DFT results

When the (013) facet of LaTeI (space group Pmmn, #59) is calculated with r²SCAN, the specific surface energy is 0.1 J/m2.